Simulation summary

compound, symmetry, functional, cell volume per atom [Å3/atom]
Ir3PtRh4, "R-3m, No. 166", r²SCAN, 14.1
Hf2TeSe, "Imma, No. 74", r2SCAN+D3(BJ), 23.1
MgGe2S2Se, "Immm, No. 71", HSE, 20.0
Ca6S5, C2/m, PET-MAD-S 1.6+D3(BJ) (machine-learned potential), 24.5